Simulation summary

Cd1 Cs2 Ge3 Se8 (P2₁2₁2₁) by revPBE+D3 => heat of formation -0.60 eV/atom
cubic perovskite barium zirconate by BEEF-vdW => heat of formation -3.35 eV/atom [lab value: formation enthalpy = -423.2 kcal/mol (298 K)]
A15 Zr₃Au by HSEsol => heat of formation -0.37 eV/atom
B2 Cs1 Nb1 O6 (Pmn2₁) by RPBE => heat of formation -2.40 eV/atom